Computed values

- SrHfO3 in its perovskite form, epitaxial (001) film, -3% in-plane biaxial strain, I4/mcm symmetry, axes apc ≤ bpc: LDA (remark: the same calculation in r2SCAN+rVV10 missed its lab check; its symmetry isn't settled; r2SCAN+rVV10 missed a lab check of how strain shifts anatase's soft mode) soft-mode frequency along a 130 cm-1, soft-mode frequency along b 130 cm-1, soft-mode frequency along c 212 cm-1, soft-mode share of the ionic permittivity along a 0.32, soft-mode share of the ionic permittivity along b 0.32, soft-mode share of the ionic permittivity along c 0.89
- hexafluorobutadiene adsorbed on α-cristobalite SiO2(101) with 2.4 OSiMe3 and 2.4 OH per nm², 0.61 intact molecules per nm²: RPBE-D3//r2SCAN+rVV10 (remark: not checked against measurements; one of several forms of this termination; at best metastable, as a reacted form is lower in r2SCAN+rVV10) adsorption energy (negative if bound) -0.33 eV